Computed values

We ran r2SCAN on CuAl2-type Zr2Fe (ε = +1.5% along [100], all other strain components zero) and found that its mean density of states in a window of roughly ±0.2 eV centred on E_F is 0.909 states/eV per atom, its strain energy is 2.439 meV/atom and its uniaxial stress (+ tensile, − compressive) is 2.650 GPa.

We ran PBE+D3(BJ) on Ga2Al2NAs3 in R3m and found that its mean density of states in a window of roughly ±0.2 eV centred on E_F is 0.078 states/eV per atom.

When ordered Ta0.5Nb0.5N in P3m1, no. 156 is calculated with r2SCAN, the mean density of states in a window of roughly ±0.2 eV centred on E_F is 0.232 states/eV per atom and the mean Fermi speed is 3.393 10⁵ m/s.

When VOSe in Pmn21, no. 31 is calculated with PBEsol, the mean density of states in a window of roughly ±0.2 eV centred on E_F is 0.556 states/eV per atom, the spin polarization near E_F is 65.62 % and the largest single-site spin moment (m_max) is 1.243 μ_B.